Computed values

(11-20) VMgN2 surface (R-3m), 5.8 Å slab by LDA => net spin moment 0.00 μB/atom
In5Ga2As3Sb4 (Cm), Zn substituting for Ga (next to 1 As and 3 Sb), 1 in 6 by r2SCAN+D3(BJ) (remark: doubtful: it includes the strain energy of another functional's geometry) => ΔE_sub 0.44 eV
Hg4MgTe5 (Cm), neutral Mg_{i}, 30 atoms per supercell, pure elements as reference by r2SCAN (remark: doubtful) => formation energy E_f 0.44 eV
(100) NiRb2Sb2 surface (Cmcm), 14.7 Å slab by LDA (remark: doubtful: the gap is so narrow that the bands may be crossed or inverted) => computed energy band gap 0.09 eV
Al12W (Im-3), Ir_{W}, 1 of 4 replaced by r2SCAN+SOC (remark: doubtful) => ΔE_sub -1.88 eV
AlFeMnW (F-43m), neutral V_{Al}, periodic cell with 32 atoms by PBEsol => density of states N(E) averaged over approximately EF ± 0.4 eV 0.860 states/eV per atom, spin polarisation of the electronic states near the Fermi level -8.22 %, net spin magnetisation per cell 1.026 μB, maximum spin magnetic moment on a single atom 0.111 μB
AlCuNi2 (R-3m) by PBEsol (remark: doubtful: the average over energy may be far from the value at the Fermi level itself, and can even change the other way) => spin polarisation of the electronic states near the Fermi level -16.91 %
(110) Ti2La2O7 surface (C2/m), 5.8 Å slab by r2SCAN => computed energy band gap 4.17 eV [expt.: bulk Ti2La2O7 (monoclinic perovskite, P21): band gap 3.8 eV]
Mg4Ba4AsP3O2 (Amm2) by HSE06 => ρ 4.439 g/cm3, mean nearest-neighbour distance 2.523 Å, cell parameter a 6.151 Å, lattice parameter b 6.151 Å, cell length c 16.73 Å, mean interatomic distance between arsenic and its 8 nearest neighbouring atoms 3.042 Å
Al4CN2O (I-42m), neutral N_{C}, periodic cell with 40 atoms by DD-RSH-CAM => computed ε(lowest unoccupied) − ε(highest occupied) 0.000 eV
A15 Nb3Sn (Pm-3n), Zn substituting for Sn, 1 in 8 by PET-OMat-S (machine-learned potential) => ΔE_sub 1.07 eV
Cs2BaCd2S4 (C2/m) by HSE06 => mean interatomic distance between cadmium and its 4 nearest neighbouring atoms 2.600 Å